Within PBEsol, the (11-20) face of Hf4GaSnN2 in #187 (slab thickness = 8.0 Å) is found to have a surface energy per unit area of 1.91 J m-2.
Within rev-vdW-DF2, the (11-20) surface of SrAg2Zn in R3m (9.1 Å film) (remark: doubtful: it includes the strain energy of another functional's geometry) is found to have a surface energy per unit area of 0.79 J m-2.
The (0001) surface of YBiO3 in R-3 (19.7 Å film) was studied in SevenNet-l3i5 (machine-learned potential), where its surface energy per unit area equals 1.02 J m-2.
Within SOGGA, the (11-20) face of Sc2N in #166 (slab thickness = 9.6 Å) (remark: doubtful: it includes the strain energy of another functional's geometry) is found to have a surface energy per unit area of 1.88 J m-2.
Within PET-OMAD-S (machine-learned potential), the (001) face of Ti5VRh6 in #71 (slab thickness = 12.1 Å) is found to have a surface energy per unit area of 2.21 J m-2.
Within r2SCAN, the (010) face of TiBi2 in #70 (slab thickness = 7.6 Å) is found to have a surface energy per unit area of 0.76 J m-2.
The (101) face of Sc2ZrGa2 in #127 (slab thickness = 12.3 Å) was studied in r2SCAN (remark: doubtful: the cells may differ in a second way, such as a distortion that only some of them made, so their differences needn't come from the stated change), where its surface energy per unit area equals 1.51 J m-2.
The (001) surface of MgNi4As2 in P42/mnm (7.3 Å film) was studied in SevenNet-l3i5 (machine-learned potential), where its surface energy per unit area equals 1.19 J m-2.
The (100) face of Ti2TaW2Mo4 in #12 (slab thickness = 19.1 Å) was studied in rVV10 (remark: doubtful: it includes the strain energy of another functional's geometry), where its surface energy per unit area equals 3.28 J m-2.
The (010) face of ordered Si1.5Ge0.5C in #8 (slab thickness = 9.3 Å) was studied in r2SCAN, where its surface energy per unit area equals 1.33 J m-2.
The (101) face of Mg3Au2In in #123 (slab thickness = 6.3 Å) was studied in HSE03+SOC (remark: doubtful: it includes the strain energy of another functional's geometry), where its surface energy per unit area equals 0.91 J m-2.
The (010) face of ordered CdS0.25Se0.75 in #12 (slab thickness = 5.9 Å) was studied in r2SCAN+SOC (remark: doubtful: it includes the strain energy of another functional's geometry), where its surface energy per unit area equals 0.76 J m-2.